Calculated properties

| Formula | System | Theory | Remark | Result |
|---|---|---|---|---|
| Ru_3 on NH-terminated TiN(111), NH filling every site of the next N layer | most favorable adsorption geometry found, cluster unreacted with the surface | RPBE | the same calculation in r2SCAN+rVV10 missed its lab check; a much lower form counts as reacted only by a slightly stretched bond; the intact adatom is only metastable; rests on an intact structure that is metastable against reacting with the surface; an idealized termination | cluster binding energy per atom vs. separated adatoms on the surface (positive = bound) 0.37 eV; energy required to detach a single atom from the cluster onto the bare surface as an isolated adatom 1.17 eV |
| the reaction SiH3CH3* → CH3* + SiH3* on Si-terminated tetragonal WSi2(112) precovered with 6.4 Br per nm² | 1.24 nm² cell | harmonic transition-state theory on RPBE//rev-vdW-DF2 | the surface itself rearranges; the layer has a lower arrangement that the search missed; the layer rearranges into a higher form than its reference, and a lower one may exist; only an estimate, as no saddle converged; the reactant is unbound in this method, so this means little | base-10 logarithm of the forward reaction rate constant in s⁻¹ at 200 °C -27.4; base-10 logarithm of the forward reaction rate constant in s⁻¹ at 300 °C -20.9; base-10 logarithm of the forward reaction rate constant in s⁻¹ at 400 °C -16.4 |
| amorphous 2:1:3 indium-gallium-zinc oxide | 11 O atoms (those within 4 Å of the defect) at an O vacancy (charge +2; the missing O was bonded to 3 In and 1 Zn; nearest metals Zn at 2.1 Å, In at 2.2 Å, In at 2.4 Å, In at 2.6 Å and In at 3.5 Å) | DFT (r2SCAN) | not checked against measurements; a learned potential made the glass; includes a lasting rearrangement of the glass; without the cell's charged background, about 0.2 eV higher per unit of positive charge | average defect-induced change in the initial-state O 1s binding energy of the same atoms 0.17 eV |
| 3C-SiC | silicon antisite on the carbon site (SiC), N↑ − N↓ equivalent to 1 μB at q = +1 and 0 μB at q = 0 | hybrid DFT (HSE06) | the carrier changes its orbital on the way; such barriers missed their lab check, and real ones can be far lower | classical e⁻ capture barrier (CCD curve crossing, q_initial = +1) 1.23 eV; activation barrier for capture of an electron at charge +1, Marcus model 1.75 eV; nonradiative hole capture barrier in the Marcus approximation, charge state 0 before capture 0.00 eV |